Simulation summary

compound	functional	remark	result
Re-terminated ReB2(0001)/Ca(111) interface	r2SCAN+rVV10	-	ideal work of separation 2.32 J/m^2; adhesion energy Wad (capped at twice the metal's surface energy) 1.12 J/m^2; contact angle θ 0 deg; equilibrium interfacial distance d0 2.69 Å
LaCuOS(001) (P4/nmm) grown on SiC(110) (F-43m)	r2SCAN+rVV10	-	ideal work of separation 1.84 J/m^2; shortest nearest-neighbor distance across the interface 1.95 Å; potential step due to the interface dipole -0.71 eV
NbBO4(110) (I41/amd) grown on B6O(10-11) (R-3m)	r2SCAN+rVV10	-	ideal work of separation 3.14 J/m^2; shortest nearest-neighbor distance across the interface 1.47 Å; potential step due to the interface dipole 0.06 eV
corundum-type In2O3(11−20)/Au(111) interface	r2SCAN+rVV10	this method failed a lab check: a work of adhesion's change between two substrates	ideal work of separation 1.12 J/m^2; adhesion energy Wad (capped at twice the metal's surface energy) 1.12 J/m^2; contact angle θ 95 deg
ZrRh3(110) (Pm-3m) grown on TiRe(110) (Pm-3m)	r2SCAN+rVV10	-	ideal work of separation 5.11 J/m^2; shortest nearest-neighbor distance across the interface 2.40 Å; contact potential difference -0.32 eV
Pt(001) on HfSiO4(101) (zircon structure)	r2SCAN+rVV10	this method failed a lab check: a work of adhesion's change between two substrates	ideal work of separation 1.62 J/m^2; adhesion energy Wad (capped at twice the metal's surface energy) 1.62 J/m^2; contact angle θ 111 deg
Ag3Sn(100) (Pmmn) grown on Mg2Ge(111) (Fm-3m)	r2SCAN+rVV10	this method failed a lab check: work of separation	ideal work of separation 0.99 J/m^2
MgSe(100) (Fm-3m) grown on YScO3(001) (Pnma)	r2SCAN+rVV10	-	ideal work of separation 1.12 J/m^2; shortest nearest-neighbor distance across the interface 2.00 Å; potential step due to the interface dipole 0.16 eV